{"compound": "In₄GaAlAsP₅", "space_group": "No. 8", "method": "PBE", "mean separation ⟨d⟩ between arsenic and its 4 closest neighbors [Å]": 2.558, "mean separation ⟨d⟩ between phosphorus and its 4 closest neighbors [Å]": 2.527}
{"compound": "iron sulfarsenide", "space_group": "No. 14", "method": "PBEsol", "mean separation ⟨d⟩ between arsenic and its 4 closest neighbors [Å]": 2.373}
{"compound": "In₁₀Al₂AsPSb₁₀", "space_group": "No. 1", "method": "LDA", "mean separation ⟨d⟩ between arsenic and its 4 closest neighbors [Å]": 2.663}
{"compound": "In₂As₃Sc₃N₈", "space_group": "No. 6", "method": "r2SCAN", "mean separation ⟨d⟩ between arsenic and its 4 closest neighbors [Å]": 2.251}